DFT results

compound, space group, case, method, remark, result
LaNiO3, R-3c, "Bi substituting for Ni, 1 in 8", optPBE-vdW, -, density of states within about 0.4 eV of the Fermi level 0.293 states/eV per atom
ZnAl, #129, -, r2SCAN meta-GGA, doubtful, density of states within about 0.4 eV of the Fermi level 0.321 states/eV per atom
Zr₂PtNiGe₄, #6, -, optB86b-vdW, -, density of states within about 0.4 eV of the Fermi level 0.463 states/eV per atom
TaW3S6Se2, Pmm2, -, r²SCAN+D3(BJ), -, density of states within about 0.4 eV of the Fermi level 0.205 states/eV per atom
LaZnAl, #129, -, HSE06 hybrid DFT, -, density of states within about 0.4 eV of the Fermi level 0.600 states/eV per atom
L12 Pt3In, Pm-3m, "Mg substituting for In, 1 in 8", r²SCAN+SOC, -, density of states within about 0.4 eV of the Fermi level 0.683 states/eV per atom
Ta₂Ru, #164, "Ti_{Ta} defect (next to 5 Ru and 3 Ta), 1 of 24 replaced", DFT (PBEsol), -, density of states within about 0.4 eV of the Fermi level 0.500 states/eV per atom
Y₈C₄Bi, #12, "neutral v_{C} defect (site 1 of 2), 26-atom host supercell", vdW-DF, -, density of states within about 0.4 eV of the Fermi level 0.825 states/eV per atom
Sr₃Mn₂FeO₉, #156, "Na_{Sr} defect (site 2 of 3), 1 of 9 replaced", DFT (PBEsol), -, density of states within about 0.4 eV of the Fermi level 0.304 states/eV per atom; spin polarisation near the Fermi level 22.40 %; net spin moment of the cell 11 μB; largest spin moment on one atom 2.538 μB
V₆CrOs₅, #71, -, r2SCAN meta-GGA, -, density of states within about 0.4 eV of the Fermi level 0.988 states/eV per atom; shear modulus (Hill average) 142.2 GPa; Young's modulus (Hill average) 368.6 GPa; Poisson's ratio (Hill average) 0.296; longitudinal speed of sound in a polycrystal 6.005 km/s; transverse speed of sound in a polycrystal 3.232 km/s
LaPt₂ZnSi, #129, -, r²SCAN+D3(BJ), -, density of states within about 0.4 eV of the Fermi level 0.647 states/eV per atom
RhSn2, Fm-3m, "Sb substituting for Sn, 1 in 16", r2SCAN meta-GGA, -, density of states within about 0.4 eV of the Fermi level 0.342 states/eV per atom